| crystal | symmetry | case | method | remark | result |
|---|---|---|---|---|---|
| Ca2MgO3(11-20) surface | P-3m1 | 4.9 Å thick | r2SCAN+D3(BJ) | - | ionization energy 3.76 eV |
| CoGe2Hf | P4/nmm | - | r2SCAN+SOC | - | density of states within about 0.4 eV of the Fermi level 0.469 states/eV per atom |
| Hg2SeTe(110) surface | I-42d | 9.0 Å thick | HSE06 | - | theoretical band gap 1.32 eV |
| Ruddlesden-Popper Fe2O7Sr3 | - | C dopant on an O site (site 1 of 3), substitution level 1/28 | r2SCAN+rVV10 | - | density of states within about 0.4 eV of the Fermi level 0.148 states/eV per atom; net spin moment of the cell 29.18 μB; largest spin moment on one atom 3.422 μB |
| AlAuCa | P-62m | - | PBEsol | - | elastic constant C33 121.9 GPa; elastic constant C44 42.68 GPa; Poisson's ratio (Hill average) 0.301; longitudinal speed of sound in a polycrystal 4.101 km/s; transverse speed of sound in a polycrystal 2.189 km/s; elastic Debye temperature 264.7 K |
| CoMnNi2Pt2(110) surface | P2/m | 13.7 Å thick | HSE06 | - | density of states within about 0.2 eV of the Fermi level 0.224 states/eV per atom; spin polarisation near the Fermi level -14.19 %; largest spin moment on one atom 4.266 μB |
| Co3FeTa4V4 | P422 | - | MACE-MPA-0 (machine-learned potential) | - | transverse speed of sound in a polycrystal 2.188 km/s; elastic Debye temperature 303.6 K |
| HgMgTe2 | R3m | - | WC | doubtful: it includes the strain energy of another functional's geometry | energy of formation -0.48 eV/atom |